[rev-vdW-DF2] TiNbNi2 in Imma: electronic density of states near the Fermi level (within about 0.4 eV) = 0.751 states/eV per atom
[SevenNet-l3i5 (machine-learned potential)] Ag2GeS3 in Cmc21, B substituting for Ge, 1 in 6: substitutional energy = 0.6 eV